At the transition-state theory on HSE06-D3(BJ)//r²SCAN+rVV10 (no better than guessing on published processes) level, the initial uptake of MoF6 with no inhibitor on amorphous WO3 with 4.1 OH per nm² (a model of tungsten's native oxide) versus amorphous Si3N4 with 4.3 NH2 and 4.3 NH per nm² (precursor pressure of 10 Pa) (remark: r2SCAN+rVV10 missed its lab check on sticking probabilities; first steps on ideal surfaces, not a film's selectivity; one patch of a glass that a learned potential made; the limits are for a further step that takes 1 s or no time; the slab has a lower form; this approach missed its lab check on selectivity; uptake on oxidised W may be too high) shows a lower end of the estimated range of log10 of the oxidised W versus Si3N4 uptake-rate ratio at 250 °C of -8.4, a lower end of the estimated range of log10 of the oxidised W versus Si3N4 uptake-rate ratio at 400 °C of -6.4, a lower end of the estimated range of log10 of the oxidised W versus Si3N4 uptake-rate ratio at 550 °C of -5.0, an upper limit of log10 of the uptake rate on oxidised W over that on Si3N4 at 250 °C of 0.6, an upper limit of log10 of the uptake rate on oxidised W over that on Si3N4 at 400 °C of 1.3 and an upper limit of log10 of the uptake rate on oxidised W over that on Si3N4 at 550 °C of 1.5.